Relaxed structures from a DFT study of B on Si's site next to O on N's site in Si2N2O (Cmc21)

They can include metastable forms and reference structures, such as a clean host or a free molecule. Learned potentials proposed many of the starting structures, and made any amorphous part.

A periodic cell (BN63O33Si63, charge -2), relaxed in DD-r2SCAN (31.1% exact exchange):
160
Lattice="-4.4162 -8.2106 -9.6588 4.4162 8.2106 -9.6588 13.2486 2.7369 0" pbc="T T T"
N 6.368 2.067 -17.663
N 1.925 -0.68 -17.628
N 11.278 2.087 -17.609
O 8.826 1.1 -17.124
O 13.226 3.864 -17.085
Si 1.539 0.82 -16.87
Si 7.257 0.792 -16.944
Si 10.396 0.833 -16.853
Si 11.645 3.579 -16.777
N 6.868 0.662 -15.275
N 2.493 -2.051 -15.238
N 1.958 0.68 -15.223
N 10.782 0.69 -15.196
N 2.496 3.415 -15.215
N 6.382 3.425 -15.225
N 11.279 3.465 -15.13
O 0.012 -1.119 -14.776
O 8.834 -1.131 -14.758
O 4.422 1.623 -14.66
O 8.867 4.348 -14.639
Si 1.557 -0.819 -14.479
Si 7.266 -0.831 -14.525
Si 10.399 -0.816 -14.474
Si 6.001 1.919 -14.487
Si 2.846 1.913 -14.448
Si 11.701 1.969 -14.411
Si 7.317 4.663 -14.45
Si 10.381 4.811 -14.109
N 6.35 -3.407 -12.853
N 6.908 -0.676 -12.851
N 2.481 -3.398 -12.824
N 1.955 -0.675 -12.823
N 10.726 -0.744 -12.803
N 2.414 2.06 -12.797
N 6.412 2.072 -12.833
N 6.912 4.84 -12.787
N 15.222 7.556 -12.812
N 11.503 1.91 -12.723
O 10.95 4.217 -12.682
O -0.009 -4.341 -12.298
O 4.429 -1.595 -12.321
O 8.88 1.118 -12.299
O 4.426 3.82 -12.307
Si 10.182 6.386 -12.315
O 13.174 3.711 -12.244
Si -1.571 -4.678 -12.06
Si 1.561 -4.63 -12.073
Si 2.864 -1.898 -12.072
Si 5.991 -1.909 -12.087
Si 7.317 0.82 -12.084
Si 10.458 0.793 -12.054
Si 2.848 3.549 -12.056
Si 6.007 3.566 -12.07
O 8.666 7.008 -12.08
Si 1.474 0.799 -12.05
B 11.786 3.289 -12.034
Si 7.202 6.369 -12.023
N 10.757 6.134 -10.596
N 11.384 3.321 -10.498
N -1.941 -4.834 -10.396
N 1.931 -4.783 -10.407
N 6.871 -4.794 -10.413
N 2.515 -2.052 -10.403
N 6.354 -2.065 -10.421
N 10.782 0.62 -10.382
N 1.931 0.669 -10.389
N 6.907 0.666 -10.424
N 2.482 3.424 -10.39
N 6.369 3.402 -10.41
N 6.81 6.125 -10.377
N 11.317 8.907 -10.437
N 15.181 8.903 -10.392
O 8.854 4.347 -9.963
O 0.002 -6.617 -9.872
O 4.419 -3.878 -9.877
O 8.83 -1.171 -9.876
O 4.417 1.6 -9.901
Si 10.471 4.61 -9.852
O 13.238 7.081 -9.915
O 0.035 -1.229 -9.839
O 4.38 7.101 -9.845
Si 11.64 7.345 -9.772
Si 1.569 -6.296 -9.667
Si 7.268 -0.833 -9.656
Si 2.849 1.91 -9.656
Si 5.987 1.905 -9.672
Si 11.713 1.886 -9.688
Si 7.301 4.642 -9.668
Si -1.566 -6.324 -9.639
Si 2.858 -3.554 -9.65
Si 5.983 -3.555 -9.636
Si 10.396 -0.856 -9.641
Si 1.577 -0.834 -9.639
Si 5.947 7.38 -9.622
Si 14.793 7.398 -9.645
Si 16.067 10.15 -9.61
N 10.802 4.786 -8.12
N 11.284 7.524 -8.079
N -1.943 -6.168 -7.976
N 2.484 -3.405 -7.985
N 6.366 -3.415 -7.986
N 1.975 -0.676 -7.978
N 6.884 -0.674 -8.003
N 10.771 -0.706 -7.976
N 11.329 2.038 -8.012
N 2.49 2.062 -7.986
N 6.358 2.062 -8.01
N 6.922 4.784 -7.998
N 15.182 7.542 -7.978
O 0.011 -4.362 -7.459
O 8.845 1.125 -7.511
O 4.421 3.876 -7.488
O 13.262 3.859 -7.482
O 8.835 6.588 -7.504
O 4.445 -1.615 -7.422
Si 7.278 0.824 -7.265
Si 10.41 0.815 -7.259
Si 5.987 3.562 -7.256
Si 11.682 3.559 -7.308
Si 10.408 6.262 -7.331
Si -1.556 -4.67 -7.223
Si 1.584 -4.65 -7.229
Si 2.88 -1.914 -7.214
Si 6.02 -1.938 -7.193
Si 1.576 0.82 -7.238
Si 2.855 3.566 -7.236
Si 7.275 6.291 -7.244
N 2.482 -2.055 -5.554
N 6.468 -2.066 -5.579
N 1.943 0.677 -5.571
N 6.923 0.717 -5.606
N 10.778 0.686 -5.589
N 2.487 3.412 -5.57
N 6.346 3.433 -5.589
N 11.296 3.424 -5.629
N 10.781 6.138 -5.644
O -0.014 -1.12 -5.138
O 4.429 1.604 -5.065
O 8.829 4.34 -5.071
O 8.866 -1.081 -5.046
Si 11.68 1.936 -4.859
Si 10.396 4.658 -4.864
Si 1.538 -0.824 -4.829
Si 7.29 -0.788 -4.843
Si 10.422 -0.805 -4.816
Si 2.863 1.909 -4.82
Si 5.995 1.928 -4.838
Si 7.266 4.662 -4.83
N 6.886 -0.589 -3.208
N 2.498 2.025 -3.153
N 6.374 2.104 -3.18
N 11.339 2.077 -3.181
N 1.787 -0.687 -3.149
O 8.861 1.182 -2.648
O 13.23 3.956 -2.611
Si 1.532 0.828 -2.398
Si 10.418 0.844 -2.405
Si 7.287 0.86 -2.434
Si 11.676 3.578 -2.412
N 1.923 0.658 -0.736

A periodic cell (BN63O33Si63, charge -2), relaxed in r2SCAN:
160
Lattice="-4.4423 -8.2515 -9.7119 4.4423 8.2515 -9.7119 13.327 2.7505 0" pbc="T T T"
N 6.398 2.075 -17.758
N 1.93 -0.685 -17.722
N 11.354 2.096 -17.701
O 8.879 1.124 -17.227
O 13.304 3.901 -17.187
Si 1.546 0.826 -16.962
Si 7.303 0.798 -17.035
Si 10.457 0.839 -16.944
Si 11.716 3.599 -16.866
N 6.917 0.667 -15.356
N 2.516 -2.058 -15.318
N 1.962 0.685 -15.303
N 10.838 0.696 -15.275
N 2.518 3.435 -15.296
N 6.413 3.443 -15.307
N 11.356 3.487 -15.206
O 0.012 -1.143 -14.868
O 8.887 -1.154 -14.847
O 4.448 1.614 -14.747
O 8.919 4.356 -14.729
Si 1.564 -0.825 -14.558
Si 7.311 -0.837 -14.604
Si 10.459 -0.822 -14.552
Si 6.034 1.927 -14.566
Si 2.863 1.922 -14.525
Si 11.774 1.976 -14.487
Si 7.361 4.685 -14.529
Si 10.439 4.836 -14.185
N 2.504 -3.417 -12.891
N 6.379 -3.425 -12.919
N 10.782 -0.751 -12.87
N 1.954 -0.681 -12.889
N 6.956 -0.681 -12.919
N 2.43 2.068 -12.865
N 6.444 2.081 -12.901
N 6.956 4.862 -12.857
N 15.303 7.593 -12.878
N 11.585 1.915 -12.787
O 10.98 4.224 -12.732
O -0.009 -4.345 -12.374
O 4.454 -1.583 -12.399
O 8.935 1.141 -12.376
O 4.45 3.853 -12.384
Si 10.249 6.409 -12.384
O 13.241 3.755 -12.325
Si 6.024 -1.916 -12.152
Si 7.364 0.827 -12.151
O 8.723 7.05 -12.16
Si -1.578 -4.7 -12.125
Si 1.569 -4.651 -12.139
Si 2.881 -1.905 -12.138
Si 1.472 0.807 -12.116
Si 10.52 0.798 -12.119
B 11.851 3.304 -12.094
Si 2.864 3.568 -12.122
Si 6.04 3.586 -12.136
Si 7.249 6.401 -12.091
N 10.818 6.163 -10.649
N 1.936 -4.805 -10.462
N 6.922 -4.815 -10.466
N 2.539 -2.059 -10.458
N 6.382 -2.072 -10.475
N 6.955 0.672 -10.48
N 11.463 3.337 -10.548
N 6.398 3.422 -10.465
N 11.39 8.952 -10.492
N -1.944 -4.855 -10.45
N 10.838 0.626 -10.436
N 1.929 0.675 -10.444
N 2.503 3.443 -10.444
N 6.862 6.158 -10.432
N 15.264 8.95 -10.445
O 4.442 1.589 -9.966
O 8.907 4.349 -10.025
O 13.318 7.101 -9.978
O 0.002 -6.667 -9.935
O 4.446 -3.916 -9.941
O 0.036 -1.258 -9.901
O 8.882 -1.194 -9.941
Si 10.534 4.63 -9.902
O 4.407 7.117 -9.907
Si 11.711 7.38 -9.823
Si -1.573 -6.357 -9.691
Si 1.577 -6.33 -9.72
Si 2.878 -3.573 -9.702
Si 6.017 -3.575 -9.688
Si 10.456 -0.862 -9.693
Si 1.584 -0.84 -9.692
Si 7.313 -0.837 -9.709
Si 2.866 1.917 -9.709
Si 6.019 1.914 -9.726
Si 11.786 1.892 -9.736
Si 7.347 4.664 -9.721
Si 5.982 7.415 -9.674
Si 14.88 7.434 -9.696
Si 16.166 10.199 -9.66
N 10.859 4.807 -8.159
N 6.388 2.071 -8.052
N 11.36 7.559 -8.119
N -1.947 -6.2 -8.017
N 2.507 -3.424 -8.027
N 6.395 -3.434 -8.026
N 1.979 -0.681 -8.02
N 6.933 -0.677 -8.047
N 10.827 -0.711 -8.016
N 11.406 2.045 -8.05
N 2.513 2.07 -8.027
N 6.971 4.807 -8.039
N 15.265 7.578 -8.019
O 8.898 1.15 -7.562
O 8.888 6.639 -7.554
O 0.011 -4.365 -7.509
O 4.471 -1.604 -7.475
O 4.447 3.914 -7.538
O 13.341 3.896 -7.531
Si 10.468 6.294 -7.369
Si -1.563 -4.691 -7.262
Si 1.592 -4.672 -7.269
Si 2.899 -1.921 -7.254
Si 1.584 0.826 -7.276
Si 7.323 0.832 -7.305
Si 10.469 0.821 -7.296
Si 2.874 3.586 -7.275
Si 6.021 3.582 -7.296
Si 11.754 3.578 -7.345
Si 7.321 6.325 -7.282
Si 6.054 -1.943 -7.235
N 11.372 3.443 -5.654
N 10.837 6.171 -5.671
N 2.503 -2.063 -5.583
N 6.498 -2.072 -5.611
N 1.946 0.683 -5.598
N 6.973 0.725 -5.635
N 10.833 0.692 -5.615
N 2.51 3.431 -5.598
N 6.375 3.453 -5.617
O -0.014 -1.143 -5.172
O 8.919 -1.105 -5.085
O 4.455 1.594 -5.102
O 8.881 4.343 -5.108
Si 1.546 -0.829 -4.854
Si 7.336 -0.793 -4.871
Si 6.029 1.936 -4.864
Si 11.752 1.944 -4.883
Si 7.311 4.684 -4.856
Si 10.456 4.679 -4.888
Si 10.482 -0.81 -4.841
Si 2.882 1.917 -4.845
N 1.793 -0.692 -3.163
N 6.937 -0.597 -3.224
N 2.521 2.033 -3.167
N 6.404 2.111 -3.195
N 11.414 2.086 -3.193
O 8.914 1.207 -2.669
O 13.31 3.993 -2.636
Si 1.541 0.834 -2.41
Si 7.332 0.864 -2.447
Si 10.478 0.851 -2.415
Si 11.748 3.598 -2.424
N 1.927 0.664 -0.737

A periodic cell (BN63O33Si63, charge +1, net moment 1 μB), relaxed in HSEsol:
160
Lattice="-4.4282 -8.2274 -9.672 4.4282 8.2274 -9.672 13.2845 2.7425 0" pbc="T T T"
N 1.947 -0.67 -17.672
N 6.358 2.057 -17.668
N 11.34 2.061 -17.676
O 8.85 1.144 -17.17
O 13.281 3.883 -17.178
Si 1.564 0.837 -16.939
Si 7.288 0.817 -16.914
Si 10.417 0.82 -16.93
Si 11.721 3.56 -16.919
N 1.931 0.702 -15.273
N 10.785 0.668 -15.263
N 2.49 3.438 -15.272
N 6.364 3.42 -15.251
N 11.342 3.42 -15.255
N 2.494 -2.025 -15.22
N 6.908 0.677 -15.249
O 4.425 1.602 -14.761
O 8.854 4.345 -14.759
O -0.011 -1.147 -14.722
O 8.826 -1.143 -14.686
Si 1.544 -0.786 -14.521
Si 7.253 -0.827 -14.486
Si 10.403 -0.835 -14.507
Si 2.863 1.937 -14.531
Si 5.989 1.918 -14.497
Si 11.697 1.911 -14.505
Si 7.29 4.658 -14.503
Si 10.42 4.665 -14.507
N 10.807 -0.68 -12.85
O 1.854 -0.556 -12.926
N 2.491 2.077 -12.864
N 2.522 -3.38 -12.752
N 6.346 -3.42 -12.828
N 6.785 -0.669 -12.835
N 6.359 2.074 -12.831
N 11.314 2.067 -12.841
N 6.919 4.812 -12.839
N 10.788 4.811 -12.839
N 15.223 7.556 -12.85
O 0.004 -4.328 -12.325
O 8.826 1.075 -12.346
O 4.429 3.899 -12.325
O 13.27 3.894 -12.312
O 8.857 6.64 -12.333
O 4.29 -1.735 -12.178
Si -1.569 -4.662 -12.099
Si 1.557 -4.659 -12.076
Si 5.927 -1.936 -12.062
Si 7.251 0.818 -12.079
Si 10.403 0.813 -12.098
Si 1.554 0.858 -12.136
Si 2.863 3.581 -12.101
Si 5.996 3.58 -12.078
Si 11.698 3.569 -12.09
Si 7.293 6.316 -12.086
Si 10.42 6.316 -12.086
B 3.105 -2.345 -11.947
N 2.502 -2.17 -10.536
N 1.995 0.641 -10.487
N -1.945 -4.806 -10.433
N 1.933 -4.821 -10.406
N 6.931 -4.809 -10.42
N 6.357 -2.056 -10.408
N 6.913 0.688 -10.406
N 10.793 0.674 -10.433
N 2.472 3.407 -10.44
N 6.371 3.434 -10.41
N 11.356 3.414 -10.419
N 6.926 6.168 -10.417
N 10.796 6.159 -10.42
N 11.338 8.905 -10.416
N 15.231 8.902 -10.427
O 0.029 -1.191 -9.983
O -0.017 -6.635 -9.922
O 4.455 -3.879 -9.914
O 8.849 -1.148 -9.922
O 4.441 1.603 -9.917
O 8.86 4.336 -9.892
O 4.434 7.07 -9.905
O 13.281 7.085 -9.923
Si -1.584 -6.309 -9.68
Si 1.541 -6.343 -9.653
Si 6.038 -3.567 -9.657
Si 1.568 -0.815 -9.726
Si 7.289 -0.814 -9.662
Si 10.415 -0.828 -9.68
Si 2.878 1.915 -9.694
Si 6.004 1.935 -9.652
Si 11.727 1.901 -9.689
Si 7.295 4.669 -9.653
Si 10.428 4.654 -9.666
Si 5.998 7.4 -9.668
Si 11.717 7.396 -9.667
Si 14.847 7.399 -9.68
Si 16.154 10.135 -9.668
Si 2.902 -3.683 -9.615
N 1.978 -0.702 -8.073
N -1.945 -6.153 -8.014
N 2.497 -3.441 -7.995
N 6.38 -3.418 -7.995
N 6.922 -0.666 -7.994
N 10.792 -0.674 -8.017
N 2.489 2.054 -8.033
N 6.371 2.084 -7.981
N 11.374 2.051 -8.019
N 6.91 4.823 -7.983
N 10.814 4.803 -8.003
N 11.343 7.545 -8.001
N 15.219 7.543 -8.014
O -0.001 -4.33 -7.509
O 4.437 -1.613 -7.516
O 8.863 1.161 -7.503
O 13.304 3.845 -7.517
O 4.421 3.883 -7.474
O 8.859 6.624 -7.483
Si -1.571 -4.649 -7.266
Si 2.878 -1.929 -7.254
Si 1.588 0.808 -7.28
Si 10.427 0.83 -7.263
Si 2.852 3.561 -7.261
Si 11.731 3.559 -7.26
Si 10.425 6.303 -7.25
Si 1.55 -4.673 -7.236
Si 6.008 -1.911 -7.247
Si 7.299 0.841 -7.243
Si 5.992 3.589 -7.223
Si 7.291 6.325 -7.233
N 2.481 -2.071 -5.6
N 6.366 -2.054 -5.58
N 1.968 0.656 -5.617
N 6.925 0.7 -5.575
N 10.797 0.686 -5.596
N 2.452 3.405 -5.602
N 11.346 3.423 -5.592
N 10.789 6.158 -5.583
N 6.361 3.468 -5.541
O 0.002 -1.137 -5.088
O 8.854 -1.137 -5.082
O 4.436 1.624 -5.079
O 8.85 4.355 -5.042
Si 1.568 -0.83 -4.84
Si 7.29 -0.812 -4.831
Si 10.419 -0.815 -4.845
Si 2.862 1.912 -4.848
Si 6.001 1.939 -4.826
Si 11.72 1.918 -4.838
Si 7.298 4.706 -4.791
Si 10.425 4.657 -4.832
N 1.939 -0.678 -3.174
N 6.915 -0.67 -3.164
N 2.491 2.06 -3.179
N 6.379 2.081 -3.156
N 11.344 2.069 -3.172
O 13.281 3.896 -2.677
O 8.857 1.154 -2.647
Si 1.561 0.826 -2.424
Si 7.293 0.828 -2.41
Si 10.425 0.83 -2.419
Si 11.719 3.571 -2.419
N 1.926 0.679 -0.755

A periodic cell (BN63O33Si63), relaxed in HSEsol:
160
Lattice="-4.4282 -8.2274 -9.672 4.4282 8.2274 -9.672 13.2845 2.7425 0" pbc="T T T"
N 1.948 -0.671 -17.673
N 6.355 2.049 -17.664
N 11.337 2.063 -17.677
O 8.85 1.134 -17.164
O 13.28 3.881 -17.178
Si 1.564 0.837 -16.941
Si 7.284 0.815 -16.915
Si 10.418 0.819 -16.93
Si 11.715 3.566 -16.923
N 1.932 0.704 -15.278
N 10.787 0.671 -15.263
N 2.487 3.439 -15.274
N 6.366 3.42 -15.257
N 11.339 3.423 -15.257
N 2.491 -2.024 -15.217
N 6.906 0.675 -15.248
O 4.424 1.607 -14.755
O 8.854 4.348 -14.757
O -0.012 -1.141 -14.734
O 8.829 -1.138 -14.688
Si 1.545 -0.783 -14.518
Si 7.255 -0.827 -14.483
Si 10.406 -0.833 -14.506
Si 2.859 1.938 -14.529
Si 5.99 1.921 -14.502
Si 11.698 1.915 -14.506
Si 7.287 4.662 -14.512
Si 10.419 4.668 -14.507
O 1.839 -0.54 -12.932
N 2.482 2.082 -12.866
N 15.228 7.56 -12.851
N 6.355 -3.418 -12.829
N 6.796 -0.672 -12.831
N 10.807 -0.679 -12.849
N 6.364 2.073 -12.834
N 11.315 2.069 -12.843
N 6.918 4.812 -12.843
N 10.783 4.812 -12.839
N 2.533 -3.374 -12.738
O 0.005 -4.331 -12.335
O 4.294 -1.74 -12.26
O 8.83 1.08 -12.336
O 4.431 3.896 -12.327
O 13.263 3.91 -12.322
O 8.855 6.64 -12.327
Si -1.562 -4.661 -12.1
Si 1.566 -4.639 -12.057
Si 5.902 -1.933 -12.068
Si 7.253 0.815 -12.078
Si 10.409 0.816 -12.092
Si 1.548 0.861 -12.123
Si 2.863 3.579 -12.101
Si 5.998 3.577 -12.081
Si 11.699 3.571 -12.088
Si 7.29 6.315 -12.089
Si 10.421 6.317 -12.085
B 3.108 -2.327 -11.886
N 2.563 -2.143 -10.507
N 1.982 0.647 -10.487
N -1.946 -4.809 -10.435
N 1.929 -4.83 -10.397
N 6.935 -4.803 -10.417
N 6.332 -2.061 -10.408
N 6.908 0.686 -10.406
N 10.803 0.676 -10.429
N 2.476 3.41 -10.441
N 6.373 3.433 -10.412
N 11.35 3.412 -10.42
N 6.921 6.167 -10.42
N 10.798 6.155 -10.42
N 11.339 8.896 -10.414
N 15.231 8.904 -10.427
O 0.042 -1.161 -9.97
O -0.011 -6.647 -9.914
O 4.441 -3.959 -9.889
O 8.844 -1.145 -9.924
O 4.438 1.613 -9.911
O 8.856 4.341 -9.892
O 4.432 7.072 -9.902
O 13.284 7.081 -9.917
Si 1.639 -0.885 -9.771
Si -1.574 -6.311 -9.682
Si 1.554 -6.331 -9.659
Si 2.875 -3.607 -9.661
Si 5.996 -3.578 -9.659
Si 7.276 -0.825 -9.667
Si 10.414 -0.827 -9.683
Si 2.864 1.902 -9.7
Si 11.76 1.902 -9.687
Si 10.428 4.65 -9.666
Si 7.291 4.669 -9.652
Si 5.997 7.401 -9.668
Si 11.718 7.393 -9.667
Si 14.851 7.397 -9.68
Si 16.151 10.142 -9.67
Si 5.999 1.934 -9.65
N 1.971 -0.7 -8.077
N -1.948 -6.152 -8.018
N 2.494 -3.435 -8.004
N 6.377 -3.415 -7.997
N 6.92 -0.667 -7.995
N 10.791 -0.675 -8.018
N 2.484 2.055 -8.035
N 6.375 2.087 -7.98
N 11.375 2.053 -8.018
N 6.907 4.825 -7.984
N 10.807 4.8 -8.002
N 11.344 7.54 -7.999
N 15.226 7.545 -8.015
O 0 -4.338 -7.505
O 4.436 -1.606 -7.494
O 8.863 1.158 -7.499
O 4.424 3.88 -7.468
O 13.299 3.864 -7.504
O 8.858 6.623 -7.479
Si 1.563 -4.666 -7.253
Si -1.568 -4.649 -7.268
Si 2.867 -1.924 -7.271
Si 1.584 0.794 -7.297
Si 10.431 0.832 -7.266
Si 2.852 3.555 -7.264
Si 11.732 3.559 -7.258
Si 6.002 -1.911 -7.248
Si 7.297 0.84 -7.243
Si 5.995 3.59 -7.214
Si 7.29 6.323 -7.226
Si 10.426 6.301 -7.248
N 2.48 -2.069 -5.604
N 6.371 -2.053 -5.58
N 1.967 0.658 -5.623
N 6.922 0.704 -5.574
N 10.8 0.687 -5.597
N 2.453 3.408 -5.603
N 11.342 3.423 -5.591
N 10.795 6.157 -5.583
N 6.369 3.474 -5.535
O 0.001 -1.135 -5.082
O 8.854 -1.13 -5.078
O 4.437 1.63 -5.081
O 8.852 4.361 -5.053
Si 2.86 1.911 -4.853
Si 1.571 -0.827 -4.848
Si 7.288 -0.808 -4.829
Si 10.421 -0.812 -4.845
Si 6.002 1.949 -4.817
Si 11.719 1.922 -4.837
Si 7.303 4.715 -4.76
Si 10.424 4.659 -4.828
N 1.941 -0.677 -3.178
N 6.912 -0.668 -3.163
N 2.489 2.061 -3.182
N 6.375 2.087 -3.15
N 11.343 2.071 -3.17
O 8.855 1.148 -2.65
O 13.284 3.891 -2.675
Si 1.564 0.826 -2.427
Si 7.288 0.835 -2.406
Si 10.424 0.832 -2.419
Si 11.719 3.576 -2.415
N 1.93 0.677 -0.757

A periodic cell (BN63O33Si63, charge -2), relaxed in HSEsol:
160
Lattice="-4.4282 -8.2274 -9.672 4.4282 8.2274 -9.672 13.2845 2.7425 0" pbc="T T T"
N 1.931 -0.68 -17.651
N 6.385 2.072 -17.686
N 11.308 2.094 -17.631
O 8.85 1.105 -17.15
O 13.26 3.874 -17.108
Si 7.278 0.794 -16.967
Si 1.541 0.822 -16.893
Si 10.424 0.836 -16.875
Si 11.676 3.588 -16.798
N 2.496 -2.056 -15.258
N 6.886 0.662 -15.295
N 1.964 0.68 -15.242
N 10.812 0.695 -15.214
N 2.501 3.421 -15.235
N 6.399 3.431 -15.245
N 11.305 3.477 -15.147
O 0.009 -1.12 -14.796
O 8.859 -1.134 -14.78
O 4.434 1.623 -14.682
O 8.892 4.351 -14.666
Si 1.56 -0.821 -14.498
Si 7.287 -0.833 -14.546
Si 10.427 -0.816 -14.493
Si 2.853 1.917 -14.466
Si 6.016 1.922 -14.507
Si 7.339 4.671 -14.47
Si 11.731 1.977 -14.428
Si 10.41 4.82 -14.134
N 6.368 -3.413 -12.87
N 6.925 -0.677 -12.869
N 2.488 -3.406 -12.84
N 1.962 -0.676 -12.84
N 10.758 -0.741 -12.819
N 2.418 2.064 -12.813
N 6.429 2.077 -12.85
N 6.93 4.849 -12.805
N 15.263 7.572 -12.828
N 11.528 1.926 -12.737
O 10.989 4.245 -12.689
O -0.008 -4.347 -12.317
O 4.442 -1.597 -12.341
O 8.903 1.122 -12.319
O 13.209 3.714 -12.259
O 4.437 3.829 -12.326
Si 10.213 6.384 -12.334
Si -1.574 -4.686 -12.076
Si 1.565 -4.64 -12.089
Si 2.873 -1.903 -12.088
Si 6.007 -1.913 -12.104
Si 1.477 0.8 -12.065
Si 7.336 0.822 -12.101
Si 10.484 0.798 -12.07
Si 2.855 3.557 -12.072
Si 6.022 3.574 -12.087
O 8.695 7.019 -12.098
B 11.82 3.298 -12.046
Si 7.226 6.382 -12.04
N 10.786 6.145 -10.609
N 11.417 3.328 -10.514
N -1.947 -4.844 -10.409
N 1.937 -4.794 -10.421
N 6.889 -4.806 -10.427
N 2.522 -2.057 -10.417
N 6.372 -2.071 -10.435
N 10.812 0.623 -10.395
N 1.937 0.67 -10.402
N 6.923 0.666 -10.439
N 2.487 3.431 -10.402
N 6.388 3.408 -10.424
N 6.829 6.135 -10.391
N 11.347 8.924 -10.45
N 15.222 8.921 -10.405
O 8.879 4.351 -9.978
O 0.001 -6.633 -9.887
O 4.431 -3.889 -9.894
O 0.035 -1.236 -9.854
O 8.853 -1.176 -9.893
O 4.429 1.601 -9.918
Si 10.5 4.619 -9.864
O 4.392 7.113 -9.861
O 13.273 7.093 -9.93
Si 11.671 7.359 -9.785
Si -1.57 -6.338 -9.652
Si 1.573 -6.31 -9.679
Si 2.866 -3.562 -9.662
Si 10.424 -0.858 -9.654
Si 1.581 -0.836 -9.651
Si 7.288 -0.835 -9.67
Si 2.857 1.914 -9.668
Si 6.002 1.909 -9.686
Si 11.746 1.891 -9.7
Si 7.323 4.651 -9.682
Si 14.832 7.413 -9.657
Si 5.999 -3.564 -9.65
Si 5.963 7.394 -9.635
Si 16.111 10.17 -9.622
N 10.833 4.797 -8.132
N 11.314 7.54 -8.09
N -1.95 -6.18 -7.986
N 2.49 -3.411 -7.995
N 6.384 -3.421 -7.997
N 1.981 -0.677 -7.988
N 6.902 -0.674 -8.015
N 10.801 -0.706 -7.986
N 11.36 2.043 -8.023
N 2.496 2.067 -7.996
N 6.376 2.067 -8.021
N 6.941 4.795 -8.008
N 15.224 7.56 -7.988
O 0.01 -4.369 -7.472
O 8.869 1.13 -7.524
O 4.433 3.887 -7.5
O 13.298 3.87 -7.495
O 8.859 6.604 -7.515
O 4.457 -1.616 -7.438
Si 7.298 0.826 -7.275
Si 10.437 0.817 -7.268
Si 6.003 3.569 -7.266
Si 11.714 3.567 -7.318
Si 7.295 6.304 -7.253
Si 10.435 6.275 -7.341
Si -1.56 -4.679 -7.232
Si 1.587 -4.659 -7.239
Si 2.889 -1.918 -7.223
Si 6.036 -1.941 -7.205
Si 1.579 0.822 -7.247
Si 2.864 3.575 -7.246
N 10.813 6.15 -5.652
N 2.489 -2.061 -5.561
N 6.486 -2.073 -5.589
N 1.948 0.678 -5.577
N 6.94 0.717 -5.613
N 10.808 0.687 -5.596
N 2.493 3.42 -5.577
N 6.364 3.438 -5.596
N 11.326 3.43 -5.636
O -0.014 -1.124 -5.147
O 8.889 -1.086 -5.058
O 4.44 1.606 -5.075
O 8.853 4.348 -5.082
Si 11.713 1.939 -4.866
Si 10.424 4.667 -4.87
Si 1.543 -0.826 -4.835
Si 7.309 -0.791 -4.849
Si 10.449 -0.807 -4.822
Si 2.871 1.914 -4.826
Si 6.01 1.93 -4.844
Si 7.286 4.671 -4.837
N 1.795 -0.688 -3.153
N 6.905 -0.595 -3.21
N 2.503 2.031 -3.157
N 6.392 2.107 -3.184
N 11.369 2.081 -3.184
O 8.884 1.186 -2.654
O 13.267 3.966 -2.618
Si 1.537 0.83 -2.401
Si 10.445 0.846 -2.407
Si 7.307 0.858 -2.437
Si 11.709 3.585 -2.416
N 1.929 0.659 -0.736
